{"formula": "Ca8RhBi2", "sg": "C2/m", "xc": "r2SCAN", "net spin moment [μB/atom]": 0.14}
{"formula": "ScFe3Ge2", "sg": "P6/mmm", "xc": "r2SCAN", "net spin moment [μB/atom]": 0.00}
{"formula": "CaCeCuSe3", "sg": "Cmcm", "xc": "r2SCAN+rVV10", "net spin moment [μB/atom]": 0.00}
{"formula": "Sc4GaC2S", "sg": "P-6m2", "xc": "r2SCAN", "net spin moment [μB/atom]": 0.00}
{"formula": "MnPS4", "sg": "P-1", "xc": "r2SCAN+rVV10", "net spin moment [μB/atom]": 0.00}
{"formula": "LaCeO2I2", "sg": "P4mm", "xc": "r2SCAN+rVV10", "net spin moment [μB/atom]": 0.17}
{"formula": "LiTl3Co2Cl8", "sg": "P-3m1", "xc": "r2SCAN+U+rVV10", "net spin moment [μB/atom]": 0.00}
{"formula": "Ti3FeNi2", "sg": "P4/mmm", "xc": "r2SCAN", "net spin moment [μB/atom]": 0.12}